DFT results

N12 gives the (112̄0) surface of TlGeSbBr₆ (space group P312, #149) (7.1 Å thick layer) an IP of 6.00 eV.